DFT results

At the HSE06 level, a tellurium dopant on an oxygen site (TeO) in bixbyite In₂O₃ [Ia3̄, #206] (charge +1, spin 1/2, about C1 symmetry, nucleus: In with 6 O at 2.16 to 2.21 Å, 5.2 Å from the atom with the most spin) (remark: this charge is never the stable one; the isotropic part lacks core polarization) shows an A(¹¹⁵In) principal value (smallest in magnitude) of 43.6 MHz, a ¹¹⁵In A-tensor principal component (middle in magnitude) of 44.0 MHz and a principal ¹¹⁵In hyperfine coupling constant of largest magnitude of 48.3 MHz.
According to HSE06, O on P's site next to Si on In's site in zinc-blende InP [F-43m] (charge +1, spin 1/2, about Cs symmetry, nucleus: In with 3 P at 2.54 to 2.56 Å, with the most spin, mean of 2 alike) (remark: this charge is never the stable one; the isotropic part lacks core polarization) has an A(¹¹⁵In) principal value (smallest in magnitude) of 845 MHz, a ¹¹⁵In A-tensor principal component (middle in magnitude) of 851 MHz and a principal ¹¹⁵In hyperfine coupling constant of largest magnitude of 1053 MHz.